Computed values

r2SCAN gives Ni at the Σ11 (113)[1-10] symmetric tilt grain boundary in fcc Cu (substitutional at Cu site, 1.18 solute atoms/nm²) (remark: the solute's site lies off the boundary plane) a nearest-neighbour Ni–Cu spacing (minimum) of 2.49 Å, a q_Bader(Ni solute) of -0.08 e and an expansion normal to the boundary relative to the clean boundary of -0.01 Å.